Task: estimate the r²SCAN result for Pt5ZnAl2 [Cmmm, orthorhombic].
Answer: net magnetic moment 0.00 μB per atom

Q: What does r²SCAN give for the ScWB3 (111) surface [Cmcm, orthorhombic]?
A: The work function is 4.05 eV.

Task: estimate the HSE06 (on a learned potential's structures, which DFT didn't relax again where its forces were small, with any size correction from that potential's own relaxations, and in HSE06's lattice) result for monoclinic LuAM.
Answer: migration barrier for interstitial Cu along the easiest path, by HSE06 0.315 eV

Task: estimate the r²SCAN result for Bi4As2Se3 [P-3m1].
Answer: shear modulus 20 GPa and Young's modulus 50 GPa

Task: estimate the r²SCAN result for Ta3NbV4O20 [Pm].
Answer: density 4.18 g/cm³, energy above competing phases 0 meV/atom and cohesive energy 6.58 eV/atom

Q: What does r²SCAN give for the (0001) surface of Sm2Cd7 [P-3m1]?
A: The adsorption energy of whole CO2 in r2SCAN is -0.08 eV.

Task: estimate the r²SCAN result for Ti3MoIr2 [Cmmm].
Answer: bulk modulus 228 GPa

Q: What does RPBE give for the (100) surface of antiperovskite Mn3ZnN [Pm-3m]?
A: The adsorption energy of H by RPBE is -0.31 eV, the adsorption energy of N by RPBE is -0.51 eV and the adsorption energy of H less that of N by RPBE is 0.199 eV.

Q: What does r²SCAN give for the Fe5Pt6Al (132) surface [Cmmm, orthorhombic]?
A: The surface energy is 1.74 J/m².

Task: estimate the r²SCAN result for a dilute Ag solute in Ti6CN2 [P42/mnm].
Answer: heat of solution of Ag on C's site 4.31 eV, heat of solution of Ag on C's site at saturation 4.44 eV and change of volume by one atom of Ag on C's site 13.2 Å³

Task: estimate the HSE06 result for α-Bi2O2(SeO3) [Aem2, orthorhombic].
Answer: calculated band gap 4.13 eV

Q: What does r²SCAN give for Rh2Ge3 [P63/mmc]?
A: The net magnetic moment is 0.00 μB per atom.